Formula  Space group  Case  Theory  Remark  Result
Ti4WGe3  I4/mcm  (101) surface, 11.3 Å film  r2SCAN+SOC  -  electronic density of states near the Fermi level (within about 0.2 eV) 0.799 states/eV per atom
monoclinic Zr2Ni7  C2/m, #12  (001) face, 6.0 Å thick film  r2SCAN meta-GGA  -  work function 4.9 eV
rhombohedral Cr2HfZrN4  R3m, #160  carbon substitutional on nitrogen (C(N)) (site 4 of 8), 4.17% C substitution  HSE06 hybrid DFT  -  total spin magnetic moment of the cell 28.39 Bohr magnetons; largest on-site spin moment 2.570 Bohr magnetons
RhPt4  -  slab cut parallel to the (110) plane, parent-cubic {210} orientation, thickness of about 9 Å, with replacement of the outermost platinum by nickel  DFT (PBEsol)  -  electronic density of states near the Fermi level (within about 0.2 eV) 1.957 states/eV per atom; spin polarization near EF -11.90 %; largest on-site spin moment 0.541 Bohr magnetons
NiAgCu2  I4/mmm  (100) surface, 7.5 Å film  TM  doubtful  electronic density of states near the Fermi level (within about 0.2 eV) 0.622 states/eV per atom
monoclinic InCu3Au4Sn4  C2/m, #12  (100) face, 13.2 Å thick film  r2SCAN meta-GGA  -  average distance from each atom to its closest neighbor 2.701 Å; distance between the top and bottom atomic planes of the slab 11.56 Å; minimum atomic pair distance r_min 2.549 Å
CuAu-type NbIr  -  vanadium substitutional on niobium, sublattice concentration 1/16  PET-OMat-S (machine-learned potential)  -  substitution energy 0.1 eV
monoclinic K5AuCl4  C2/m, #12  -  HSE06 hybrid DFT  -  V/N 33 Å3/atom